Task: estimate the HSE06 hybrid DFT result for the (11-20) surface of PtNi2Cu3 [P-6m2] (5.2 Å film) (remark: doubtful).
Answer: workfunction 4.50 eV

Task: estimate the r2SCAN meta-GGA result for P substituting for Si (site 5 of 7) in Si7C [Pm] (7.14% P).
Answer: DOS within ~0.4 eV of EF 0.190 states/eV per atom

Task: estimate the HSE06 hybrid DFT result for Sn2Ge2Si3 [P1, No. 1].
Answer: calculated max. energy gap near EF 0.609 eV and calculated HOMO-LUMO gap 0.609 eV

Task: estimate the GGA-PBEsol result for a neutral Ca vacancy (V_{Ca}) (site 1 of 3) in Ca5MnSe6 [C2/m, No. 12] (36-atom cell).
Answer: total spin moment per cell 13 μ_B and max. atomic spin moment ms 4.172 μ_B

Q: What does PET-OMat-S (machine-learned potential) give for Y incorporated on the In sublattice (Y_{In}) in cubic indium nitride (1 in 16)?
A: The substitution energy E_sub is -3.04 eV.

Task: estimate the r2SCAN meta-GGA result for S incorporated on the F sublattice (S_{F}) (6-fold site) in K2NiF4-type potassium tetrafluorozincate (1 in 20).
Answer: substitution energy E_sub 5.89 eV

Task: estimate the GGA-PBEsol result for Rb incorporated on the Cs sublattice (Rb_{Cs}) (18-fold site) in Cs6Fe2O5 [Cm, No. 8] (1 in 12).
Answer: calculated max. energy gap near EF 1.316 eV and calculated HOMO-LUMO gap 1.316 eV

Q: What does r2SCAN meta-GGA give for Zr2Zn3Ga3 [Pmmm, No. 47]?
A: The a-axis length is 3.999 angstrom, the unit-cell edge length b is 4.036 angstrom and the c-axis lattice parameter is 8.144 angstrom.